First-principles data

At the r²SCAN level, Pt₃RhSi₂ in No. 115 shows a net magnetic moment of 0.00 μB/atom.